With DD-RSH-CAM with spin-orbit coupling, we obtain for Ga2 Ge1 Se1 (I-42d, #122) a theoretical VBM–CBM gap of 1.31 eV.
Calculations on intermetallic AcIn5 (P6/mmm, #191) with r2SCAN meta-GGA yield a theoretical VBM–CBM gap of 0.00 eV.